DFT results

With PET-OMat-S (machine-learned potential), we obtain for Co2AgSn intermetallic [#225] (remark: not the ground state) a lowest optical-branch frequency at the BZ center (negative for an imaginary mode) of 153.6 cm⁻¹. With PET-MAD-S 1.6 (machine-learned potential), we obtain for CdCu4S5 (cadmium copper sulfide) [#160] a lowest optical-branch frequency at the BZ center (negative for an imaginary mode) of 31.69 cm⁻¹. Calculations on Hg3S2Te [#139] with MACE-MPA-0 (machine-learned potential) yield a lowest optical-branch frequency at the BZ center (negative for an imaginary mode) of -52.38 cm⁻¹. With SevenNet-0 (machine-learned potential), we obtain for hexagonal MoP (-0.8% uniaxial deformation along [0001]) a lowest optical-branch frequency at the BZ center (negative for an imaginary mode) of 269.9 cm⁻¹. With PET-MAD-S 1.6+D3(BJ) (machine-learned potential), we obtain for Hg2SeTe [#160] a lowest optical-branch frequency at the BZ center (negative for an imaginary mode) of 19.27 cm⁻¹. Calculations on TlCaF3 [Pm-3m] (on the lattice of CsCaF3) with LDA yield a lowest optical-branch frequency at the BZ center (negative for an imaginary mode) of -69.58 cm⁻¹. Calculations on elpasolite Cs2NaBiF6 [Fm-3m] with PBE yield a lowest optical-branch frequency at the BZ center (negative for an imaginary mode) of 35.59 cm⁻¹. Calculations on LuInSi2O7 [C2] with PBEsol yield a lowest optical-branch frequency at the BZ center (negative for an imaginary mode) of 96.24 cm⁻¹.